DFT results

crystal	symmetry	case	method	result	observed
Ni₂SiO₄ olivine	-	-	r2SCAN+U	mass density 4.89 g/cc; energy relative to the most stable decomposition products -7 meV atom⁻¹	density = 4.917 g/cm³ (olivine, 298 K, X-ray diffraction)
BaCa₂FeTe₄Br	I4/mcm	-	GGA-PBE	mass density 5.06 g/cc; cohesive energy (E_coh) 3.59 eV/atom	-
HBO₂	R3	-	r²SCAN	mass density 2.46 g/cc; energy relative to the most stable decomposition products 38 meV atom⁻¹; cohesive energy (E_coh) 5.49 eV/atom	HBO2 (phase not stated): density = 2.486 g/cm³
double perovskite Sr₂CoUO₆	-	-	r2SCAN+U	mass density 6.82 g/cc; energy relative to the most stable decomposition products 12 meV atom⁻¹	-
BeB₂	Cmcm	-	GGA-PBE	mass density 2.21 g/cc; energy relative to the most stable decomposition products -93 meV atom⁻¹; cohesive energy (E_coh) 5.51 eV/atom; D(E_F) 0.08 per eV per atom	BeB2 (phase not stated): density = 2.42 g/cm³ (theoretical density)
LiHgVO4	Ima2	-	r²SCAN	mass density 6.22 g/cc; energy relative to the most stable decomposition products 37 meV atom⁻¹; cohesive energy (E_coh) 4.48 eV/atom	-
PbPdO₂	Imma	no spin	GGA-PBE	mass density 9.11 g/cc; cohesive energy (E_coh) 4.02 eV/atom; D(E_F) 0.05 per eV per atom	-
Ra2CrWO6	I4/mmm	-	r2SCAN+U+rVV10	mass density 9.12 g/cc; energy relative to the most stable decomposition products 5 meV atom⁻¹	-
Ba₂YGaTe₅	Cmc2₁	-	r²SCAN	mass density 5.44 g/cc; energy relative to the most stable decomposition products 7 meV atom⁻¹; cohesive energy (E_coh) 4.04 eV/atom	-
KMnCrF₆	F-43m	-	GGA-PBE	mass density 3.25 g/cc; cohesive energy (E_coh) 4.39 eV/atom	KMnCrF6 (tetragonal): density = 3.377 g/cm³ (X-ray density)
CsYSe₂	P6₃/mmc	-	GGA-PBE	mass density 4.79 g/cc; energy relative to the most stable decomposition products -62 meV atom⁻¹; cohesive energy (E_coh) 4.28 eV/atom	-
Be₅B₂	I4₁/amd	-	GGA-PBE	mass density 2.17 g/cc; cohesive energy (E_coh) 4.41 eV/atom; D(E_F) 0.05 per eV per atom	-
Fe4Co3Ga	Im-3m	-	r²SCAN	mass density 8.22 g/cc; energy relative to the most stable decomposition products 89 meV atom⁻¹; cohesive energy (E_coh) 4.58 eV/atom; D(E_F) 0.65 per eV per atom	-
HSI	P2₁	-	r2SCAN+rVV10	mass density 3.70 g/cc; energy relative to the most stable decomposition products 90 meV atom⁻¹; cohesive energy (E_coh) 2.29 eV/atom	-
K2Ni3O4	Fddd	-	r2SCAN+rVV10	mass density 4.27 g/cc; cohesive energy (E_coh) 4.38 eV/atom	-
TaNI	Pmmn	-	r2SCAN+rVV10	mass density 8.18 g/cc; energy relative to the most stable decomposition products 99 meV atom⁻¹; cohesive energy (E_coh) 5.80 eV/atom; D(E_F) 0.23 per eV per atom	-
Tl₄(CO₃)Cl₂	Amm2	-	GGA-PBEsol	mass density 7.08 g/cc	-
ordered BiI₀.₅Br₀.₅	C2/m	-	r2SCAN+rVV10	mass density 7.10 g/cc; energy relative to the most stable decomposition products 8 meV atom⁻¹; cohesive energy (E_coh) 2.44 eV/atom	-
Zr₂CS MAX phase	-	-	r²SCAN	mass density 6.06 g/cc; cohesive energy (E_coh) 7.04 eV/atom; D(E_F) 0.176 per eV per atom	density = 6.2 g/cm³
SrCl2·2H2O	C2/c	-	r2SCAN+D3	mass density 2.73 g/cc; energy relative to the most stable decomposition products -21 meV atom⁻¹	density = 2.67 g/cm³
Tl₂AgFeF₆	Fm-3m	-	r2SCAN+rVV10	mass density 7.20 g/cc; energy relative to the most stable decomposition products -12 meV atom⁻¹; cohesive energy (E_coh) 3.93 eV/atom	-
Ti4Re	I4/m	-	GGA-PBE	mass density 7.57 g/cc; cohesive energy (E_coh) 5.98 eV/atom; D(E_F) 1.41 per eV per atom	-
LiMn₆Zn₂Ge₄	Amm2	-	r²SCAN	mass density 6.38 g/cc; cohesive energy (E_coh) 3.12 eV/atom; D(E_F) 0.312 per eV per atom	-
SiO₂	Pm	-	GGA-PBE	mass density 2.55 g/cc; energy relative to the most stable decomposition products 44 meV atom⁻¹; cohesive energy (E_coh) 6.34 eV/atom	SiO2 (hexagonal quartz-like): density = 2.65 g/cm³; SiO2 (α-quartz, P3121): cohesive energy = 6.41 eV per atom